Simulation summary

At the TM level, VPtGeSi (P4mm, no. 99) shows an enthalpy of formation of -0.39 eV/atom.
According to DFT-PBEsol, SnGeO4 (I-4m2, no. 119) has a Hill-averaged shear modulus GH of 62.85 GPa, a Young's modulus E in the Hill approximation of 167.2 GPa, a C11 of 291.5 GPa, a C12 of 83.46 GPa and a C13 of 124.4 GPa.
At the PET-MAD-S 1.6 (machine-learned potential) level, Ag2RaSiSe4 (I222, no. 23) (remark: doubtful: it relaxed to a cell whose proportions differ from the given one's by over 8%; without LO-TO splitting) shows a highest phonon wavenumber at q = 0 (without LO–TO splitting) of 389 1/cm.
According to DD-PBE0, Au2TiF6 (P-31m) has a theoretical minimum direct band gap of 2.565 eV.
At the DFT-HSE06 level, Cd2HgZn2Te5 (R3m) (R3m order with 20% unlike pairs) shows a theoretical energy band gap of 1.12 eV.
According to SCAN, GaSr2BaO4F (I4/mcm, no. 140) has a theoretical energy band gap of 4.69 eV.
At the MACE-MPA-0 (machine-learned potential) level, FePt6Ag intermetallic (I4/mmm, no. 139) shows a θD from elastic constants of 275.4 K.
At the DFT-HSE06 level, LaSn intermetallic (Pm-3m, no. 221) shows an atomic volume of 31.1 Å^3/atom.
At the SevenNet-l3i5 (machine-learned potential) level, Tl3ClBr2 (P-3m1, no. 164) shows a lowest optical phonon frequency at Γ (imaginary shown as negative) of 22.95 1/cm.
According to r2SCAN+D3(BJ), SrBaNH (P63mc, no. 186) has a theoretical energy band gap of 1.95 eV.
At the DFT-PBEsol level, Co2PtNi (P4/mmm) shows an atomic volume of 11.7 Å^3/atom.
According to SevenNet-0 (machine-learned potential), Al2SnS (aluminum tin sulfide) (I-42d, no. 122) has a lowest optical phonon frequency at Γ (imaginary shown as negative) of 51.57 1/cm.
At the DFT-PBEsol level, FePt5 intermetallic (Cmmm, no. 65) shows a crystallographic density Dx of 19.61 g/cm^3, a mean NN distance of 2.694 Å, a cell parameter a of 3.862 Å, a lattice parameter b of 11.62 Å, a c-axis length of 3.893 Å and an average distance from the Pt site to its 12 nearest neighbors of 2.746 Å.
According to HISS, Hf3MnPd12 (P4/mmm) (+4.5% shear strain between [001] and [110]) has a net magnetization of 0.30 μB per atom.
At the rev-vdW-DF2 level, Zr3S2Te2Se2 (P1, no. 1) (P1 site ordering, fraction of unlike pairs = 40%) shows an enthalpy of formation of -1.31 eV/atom.
At the MN15-L level, SrBaLiO6At (F-43m, no. 216) shows a CBM effective mass of 0.50 m0.